| Formula | Space group | System | Functional | Result |
|---|---|---|---|---|
| tetragonal HgMoIr2 | P4/mmm | - | DFT (PBEsol) | bulk modulus K 241 GPa |
| orthorhombic BaSr3Au6 | Amm2 | - | DFT (PBEsol) | formation energy -0.67 eV atom⁻¹ |
| monoclinic YFeF6 | C2/m | sheet, 2-layer stack | r2SCAN+rVV10 | electron affinity χ 6.38 eV |
| FeAuSb4 | P2/m | (110) surface, 6.3 Å film | PBEsol+DMFT | largest long-lived d-shell local moment in the paramagnetic state 0.376 μ_B; max. d-shell μ_inst 1.756 μ_B; quasiparticle mass enhancement 1.289 |